First-principles data

crystal  space group  method  result
La3B4 (lanthanum boride)  Immm  HSE06  density of states within about 0.4 eV of the Fermi energy 0.530 states/eV per atom
Sc3Hf5N8 (scandium hafnium nitride)  R-3m  SevenNet-0 (machine-learned potential)  elastic tensor component C44 116.5 GPa; Voigt-Reuss-Hill Poisson ratio ν_VRH 0.317; speed of sound (longitudinal, polycrystalline) 6.071 km/s; aggregate shear-wave velocity VS 3.141 km/s; Debye temperature from elastic wave velocities 462.5 K
Ge3Te4  C2/m  PET-OMat-S (machine-learned potential)  mean atomic volume 28.9 Å³/atom
Pd3TeS2  R32  PET-OMAD-S (machine-learned potential)  mean atomic volume 17.6 Å³/atom